TASK on r²SCAN geometries predicts that C-doped InSb (F-43m, 2.3×10²⁰ cm⁻³, 1.56% of Sb sites substituted) (periodic doping, neutral charge state, lattice vectors held at pristine r2SCAN+rVV10 values, SOC off) (remark: not checked against measurements) has a VBM position above EF in the charged, jellium-compensated undoped cell with the same hole count of 0.134 eV.
r²SCAN gives GaSb (F-43m) with 6.25% of the Sb atoms replaced by C (1.1×10²¹ cm⁻³) (periodic doping, neutral charge state, lattice vectors held at pristine r2SCAN+rVV10 values, SOC off) (remark: not checked against measurements) a depth of the Fermi level below the VBM of 0.326 eV and a conduction band minimum relative to the Fermi level of 0.380 eV.
r²SCAN predicts that AlAs (F-43m) with C on 3.12% of the As sites (6.8×10²⁰ cm⁻³) (periodic array of neutral dopants, at the undoped r2SCAN lattice, no spin-orbit coupling) (remark: not checked against measurements) has a depth of the Fermi level below the VBM of 0.129 eV and a conduction band minimum relative to the Fermi level of 1.905 eV.
r²SCAN predicts that Ge-doped GaSb (F-43m, 5.5×10²⁰ cm⁻³, 3.12% of Sb sites substituted) (periodic doping, neutral charge state, lattice vectors held at pristine r2SCAN+rVV10 values, SOC off) (remark: not checked against measurements) has a VBM position above EF in the charged, jellium-compensated undoped cell with the same hole count of 0.253 eV.
TASK on r²SCAN+rVV10 geometries predicts that γ-InSe in space group R3m with P on 3.12% of its Se sites, N(P) = 5.3×10²⁰ cm⁻³ (bulk, neutral dopants in a periodic supercell, site with 3 In neighbors below the layer midplane (along z), pristine r2SCAN+rVV10 lattice constants, 3m site symmetry, SOC neglected) (remark: not checked against measurements; another form is close in energy, and other methods may prefer it) has a distance of the Fermi level below the top of the valence band when as many holes are added to the undoped host's rigid bands of 0.325 eV and an electronic density of states at EF from the undoped band structure, held rigid with the same number of valence band holes of 2.8e+21 per eV per cm³.
TASK on r²SCAN geometries gives Zn-doped InSb (F-43m, 9.0×10²⁰ cm⁻³, 6.25% of In sites substituted) (periodic doping, neutral charge state, lattice vectors held at pristine r2SCAN+rVV10 values, SOC off) (remark: not checked against measurements) a VBM position above EF in the charged, jellium-compensated undoped cell with the same hole count of 0.322 eV.
TASK on r²SCAN geometries predicts that Ca-doped InAs (F-43m, 2.8×10²⁰ cm⁻³, 1.56% of In sites substituted) (periodic doping, neutral charge state, lattice vectors held at pristine r2SCAN+rVV10 values, SOC off) (remark: not checked against measurements) has a distance of the Fermi level below the top of the valence band when as many holes are added to the undoped host's rigid bands of 0.119 eV and an electronic density of states at EF from the undoped band structure, held rigid with the same number of valence band holes of 3.6e+21 per eV per cm³.
LAK on r²SCAN geometries predicts that vanadium-doped germanium (Fd-3m) with a substitutional dopant concentration of 3.4×10²⁰ cm⁻³ (0.781 at.%) (regularly spaced neutral dopants, constrained to the pristine r2SCAN cell, no SO coupling, CBM assigned to the L point) (remark: not checked against measurements) has a VBM position above EF in the charged, jellium-compensated undoped cell with the same hole count of 0.208 eV.